According to MGGAC, the (100) surface of HfTa2Nb2C5 (C2/m) (10.6 Å film) has a work function Φ of 3.80 eV.